Simulation summary

formula, space group, case, theory, result
monoclinic NaAlSe2, C2, +1.2% uniaxial strain along [010], DFT-r2SCAN, lowest optical-branch frequency at the BZ center (negative for an imaginary mode) 50.64 cm⁻¹; mean clamped-ion dielectric constant 2.816; orientationally averaged refractive index in the long-wavelength limit 1.678
monoclinic Na6Al2As3P, Cm, -, DFT-PBEsol, lowest optical-branch frequency at the BZ center (negative for an imaginary mode) 57.67 cm⁻¹